| compound | symmetry | theory | remark | magnetization M [μ_B/atom] |
|---|---|---|---|---|
| spinel Zn2SiO4 | - | DFT-HSE06 | - | 0.00 |
| triclinic C13Sb2H2Br6 | No. 2 | r2SCAN+rVV10 | - | 0.00 |
| tetragonal Fe2PdAg | No. 123 | DFT-r2SCAN | the magnetic order is undecided | 0.76 |
| PdAgGa2 | P4/nmm | DFT-r2SCAN | - | 0.00 |
| orthorhombic CsTiF3 | No. 63 | DFT-r2SCAN | - | 0.00 |
| Ti5Cu8Ga3 | Pm-3m | DFT-r2SCAN | - | 0.15 |
| orthorhombic Au2AgGa | No. 51 | DFT-PBEsol | - | 0.00 |
| SnRu2Se4 | P21/c | r2SCAN+rVV10 | - | 0.00 |
| rhombohedral NaFeSe2 | No. 146 | r2SCAN+rVV10 | - | 0.00 |
| monoclinic Y2ScN3 | No. 12 | DFT-r2SCAN | - | 0.00 |
| tetragonal Sc6Ir2B | No. 123 | DFT-r2SCAN | - | 0.03 |
| monoclinic NiMn4O8 | No. 12 | r2SCAN+U | - | 0.92 |
| wurtzite-derived BeSiN2 | - | DFT-r2SCAN | - | 0.00 |
| cubic Rb2PuCl6 | No. 225 | HSEsol | - | 0.00 |
| orthorhombic PdGeAs2 | No. 33 | r2SCAN+rVV10 | - | 0.00 |
| cubic Fe2CoCu | No. 225 | DFT-r2SCAN | - | 1.95 |
| LaMn2Al2 | I4/mmm | DFT-r2SCAN | - | 0.00 |
| orthorhombic LaTiO2N | No. 33 | r2SCANh | - | 0.00 |
| cubic Co3Te4 | No. 227 | DFT-r2SCAN | - | 0.00 |
| orthorhombic MgIrO4 | No. 30 | DFT-r2SCAN | - | 0.00 |
| hexagonal Re2C | No. 194 | DFT-r2SCAN | - | 0.00 |
| Ni2Pd3 | I4/mmm | DFT-r2SCAN | - | 0.56 |
| rhombohedral TaCO4 | No. 148 | DFT-r2SCAN | - | 0.00 |
| rhombohedral PbNi2HfO6 | No. 146 | r2SCAN+U | - | 0.00 |
| tetragonal Gd2Zn2O5 | No. 122 | DFT-r2SCAN | the magnetic order is undecided | 0.00 |
| orthorhombic SrZrO3 | No. 62 | DFT-r2SCAN | - | 0.00 |
| cubic TaPtGa | No. 216 | DFT-r2SCAN | - | 0.00 |
| Sr2LaSi | Pnma | DFT-r2SCAN | - | 0.00 |
| monoclinic NiW2O7 | No. 15 | r2SCAN+U+rVV10 | the magnetic order is undecided | 0.20 |
| monoclinic Cd4Zn7CoMo12O48 | No. 5 | DFT-HSE06 | the magnetic order is undecided | 0.04 |
| simple cubic Sn | - | r2SCAN+rVV10 | - | 0.00 |
| rhombohedral CsGeI3 | - | DFT-r2SCAN | - | 0.00 |